{"formula": "SrMgAg₂", "sg": "P6₃/mmc, no. 194", "xc": "r²SCAN", "volume [Å3/atom]": 26.1}
{"formula": "monolayer ZrNCl/Al(111) interface", "xc": "r2SCAN+rVV10", "work of adhesion W_adh for rigid separation [J m-2]": 0.283, "interlayer distance [angstrom]": 3.53, "WF of the contact [eV]": 4.17, "E_vac(with sheet) − E_vac(without sheet) [eV]": 0.576}
{"formula": "Ba₄As₂O(001)/Ge₄As₂Te₇(0001) interface", "xc": "r2SCAN+rVV10 with HSE06 band edges", "valence band step from the substrate to the film [eV]": 0.659, "conduction band step from the substrate to the film [eV]": 1.63}
{"formula": "Au(111) on MgAs₄(101)", "xc": "r2SCAN+rVV10 with HSE06 band edges", "remark": "this method failed a lab check: a barrier's change between two metals on one substrate", "electron barrier height [eV]": 0.684, "hole barrier height [eV]": 0.719}
{"formula": "two-layer Nb₂CuSe₄", "xc": "r2SCAN+rVV10", "remark": "this method failed a lab check: work of separation", "separation energy per unit area [J m-2]": 0.401}
{"formula": "hexagonal NbN(101̄1) on Ca₃BiN(110)", "xc": "r2SCAN+rVV10 with HSE06 band edges", "remark": "this method failed a lab check: a barrier's change between two metals on one substrate", "electron barrier height [eV]": -0.145}
{"formula": "LaRh₂(111) on InTaO₄(010)", "xc": "r2SCAN+rVV10", "shortest interatomic distance across the interface [angstrom]": 2.14, "interfacial dipole [eV]": -1.16}
{"formula": "KOCN", "sg": "Ima2", "xc": "r²SCAN", "volume [Å3/atom]": 15.9}
{"formula": "La₂ZnO₄", "sg": "Pnma, no. 62", "xc": "r²SCAN", "B0 [GPa]": 94}
{"formula": "W(110) on top of bixbyite-structured Sc₂O₃(110)", "xc": "r2SCAN+rVV10 with HSE06 band edges", "electron barrier height [eV]": 1.70}
{"formula": "monolayer PdSe₂/Ga(010) interface", "xc": "r2SCAN+rVV10", "remark": "the sheet didn't stay whole", "work of adhesion W_adh for rigid separation [J m-2]": 2.21, "interlayer distance [angstrom]": 1.91, "WF of the contact [eV]": 4.80, "E_vac(with sheet) − E_vac(without sheet) [eV]": 0.291}
{"formula": "ZnTe(110)/LiTa₃O₈(110) interface", "xc": "r2SCAN+rVV10 with HSE06 band edges", "valence band step from the substrate to the film [eV]": 3.20, "conduction band step from the substrate to the film [eV]": 0.330}
{"formula": "C2/m Ni3Sn4(001) on Pm-3m HoTl(100)", "xc": "r2SCAN+rVV10", "work of separation per unit area [J m-2]": 2.81, "shortest interatomic distance across the interface [angstrom]": 2.57, "ΔΦ (film relative to the substrate) [eV]": 0.947}
{"formula": "Sn(110) on Ti₃AlC(100), coincidence cell 3", "xc": "r2SCAN+rVV10", "work of separation per unit area [J m-2]": 2.15, "shortest interatomic distance across the interface [angstrom]": 2.33, "ΔΦ (film relative to the substrate) [eV]": 0.180}
{"formula": "Cmcm CaAg(010) on I4122 CdAs2(100), fit 2", "xc": "r2SCAN+rVV10", "shortest interatomic distance across the interface [angstrom]": 2.55, "interfacial dipole [eV]": -0.986}
{"formula": "Ag₂SeO₄(001) on Ag₂SO₄(001)", "xc": "r2SCAN+rVV10", "work of separation per unit area [J m-2]": 0.909, "shortest interatomic distance across the interface [angstrom]": 2.38, "interfacial dipole [eV]": 0.231}